Ir self-diffusion along the Σ3 (111)[1-10] symmetric tilt grain boundary in fcc Ir / PBEsol (remark: the same calculation in r2SCAN missed its lab check) / V_Ir formation energy 1.61 eV / Ir self-interstitial formation energy 9.52 eV